DFT results

CaAlGeN3 in P21, (001) surface | r²SCAN | semilocal electron affinity 0.60 eV | semilocal ionisation energy 4.43 eV
trigonal O6 Te1 Tl1 V1 in P3̄1c | r²SCAN | bulk modulus 59 GPa
Ni5Cr2O8 in P-3, (0001) surface | r²SCAN | surface energy 1.49 J/m2
trigonal H1 S18 Ti9 in P3m1 | r²SCAN | formation energy -1.44 eV/atom
orthorhombic Ag1 Nd1 O6 Ti2 in Pmc2₁ | r²SCAN (remark: 4f moments left out) | magnetic moment 0.00 μB/atom
orthorhombic Li3 Nb2 O6 V1 in Cmcm, (311) surface | r²SCAN (remark: may be polar) | surface energy 1.95 J/m2
orthorhombic Nb2 O4 Sr1 in Pnma | r²SCAN | density 6.52 g/cm³ | energy above competing phases 280 meV/atom | cohesive energy 6.33 eV/atom | states at Fermi level 0.08 per eV per atom
tetragonal Ba6 Lu2 O18 Ta3 Tl1 in I4/m | HSEsol | volume 14.4 Å³/atom
tetragonal In2 S1 Se2 in I4₁/amd | HSE | calculated band gap 1.44 eV
orthorhombic GeSe (germanium selenide) in Pnnm | r2SCAN+D4 | magnetic moment 0.00 μB/atom
tetragonal Al1 Bi4 Mn4 in I4/m | r²SCAN | bulk modulus 43 GPa
FeCo2Ni2 in I4/mmm | r²SCAN | volume 10.9 Å³/atom
rhombohedral Ba3 Nb2 O12 Ti2 in R3m | r²SCAN | volume 13.8 Å³/atom
tetragonal Al1 C2 K1 N4 in I4̄2d | r2SCAN+rVV10 | magnetic moment 0.00 μB/atom
BaCuH in P63/mmc, (0001) surface | r²SCAN | work function 2.25 eV
CaMgAl2Si2N6 in Pc, (210) surface | r²SCAN | surface energy 2.14 J/m2